Calculated properties

Formula, Space group, Case, Method, Remark, Result
Pt (platinum), Fm-3m, migration of the S interstitial, PBEsol on rescaled r²SCAN geometries, "not checked against measurements; run without spin, though r2SCAN would give the crystal moments; the small cell strains the interstitial, raising its energy; the small cell strains the saddle, raising its energy", activation barrier for 3D migration neglecting zero-point vibrational energy 0.90 eV; migration energy E_m for three-dimensional diffusion including r2SCAN ZPE 0.88 eV
cubic scandia, Ia-3, "Zr_Sc–Zr_Sc complex, net charge -2, at the Sc lattice position having 6 O atoms 2.08 to 2.16 Å away", DFT (r2SCAN), "such values missed their lab check, which had only other elements", Sc 2p E_B(defective) − E_B(pristine) in the initial-state picture for an atom 4.4 Å from the defect centre -0.60 eV; Sc 2p E_B(defective) − E_B(pristine) in the initial-state picture for an atom 4.5 Å from the defect centre -0.63 eV
bare RuAl(110), -, "ordered monolayer of the carboxylic acid C7HF5O2 (R-COOH → RCOO* + ½ H2, R = pentafluorophenyl), 3.99 molecules per nm², 2 per cell", r²SCAN+rVV10 on rev-vdW-DF2 geometries, not checked against measurements; r2SCAN+rVV10's magnetism here may be an artefact, "average reaction energy per adsorbate (uncoated surface and gas as reference, negative = favourable) -1.95 eV; Φ_bare 4.82 eV"
interstitial H near the interface of SiO2 on the polar faces of GaN, -, "1.6 Å into the amorphous SiO2 from interface 1, the Ga face, (0001), of GaN against SiO2, bonded to 1 O at charge +1, bonded to 1 Ga at charge -1", DFT (r2SCAN), one site in one model; the same calculation in HSE06 missed its lab check, Fermi level position above the GaN VBM where the stable charge state changes between +1 and -1 1.81 eV
Al7BN8, Cm, "Cr on Al's site, an ordered alloy, on the 4b site with 4 N neighbours at a mean 1.90 Å, with the pure elements as reservoirs", rev-vdW-DF2 with HSE06 band edges, not checked against measurements, defect formation energy E^f for a mid-gap Fermi level 2.92 eV; favored charge state for the Fermi level at the gap center 1 e
"AlN(0001), with OH on three in four of the top Al atoms and H2O on the rest, after adsorbing 1.0 HF per nm²", -, 1.00 nm² cell, r²SCAN+rVV10, "a rebuilt layer, which a real surface needn't reach; from a provisional projection; the polar slab has an unscreened field; the starting surface has a lower form", "ICOHP(H-N), mean for added H bonded to 1 N -9.53 eV; mean BO(H–N) by ICOBI, added H bonded to 1 N 0.86"
clean (-111) surface of monoclinic ZrO2, -, "ordered monolayer of the thiol C11H22S (R-SH → RS* + H*, R = undec-10-enyl, H* on a surface anion), areal density 4.51 nm⁻², 2-molecule supercell", rev-vdW-DF2, "this kind of calculation missed its lab check; such changes were mostly too negative; protons moved, so the layer isn't quite the equation's product", coating-induced work function change Δφ from the vacuum level shift under flat-band conditions -0.35 eV
α-aluminum oxide, R-3c, "Zn_Al–C_O complex, q = 0, S = 1/2, approximately C1 symmetry", r²SCAN on HSE06 geometries, this charge is never the stable one, total aluminum spin population 0.06 electrons; total carbon spin population 0.68 electrons; total oxygen spin population 0.23 electrons; total zinc spin population 0.03 electrons